Calculated properties

We ran r2SCAN meta-GGA on NaLiBa₂H₆ (P4/mmm, No. 123) and found that its volume is 14.0 Å³/atom.
When chromium(II) fluoride (CrF₂) (P4₂/mnm, No. 136) is calculated with r2SCAN+rVV10, the formation energy is -2.66 eV/atom. As measured, CrF2 (P21/c) has a formation enthalpy of -762 kJ/mol (298 K).